DFT results

DFT-PBE run on SnGeTe₂(112̄0) surface (space group R3m), 8.6 Å thick (remark: doubtful: it includes the strain energy of another functional's geometry) finished: surface energy γ = 0.17 J/m2
PBE+D3(BJ) run on BiSbTe₃ (space group R3̄m), 2D sheet, 1 monolayer finished: electron affinity = 4.27 eV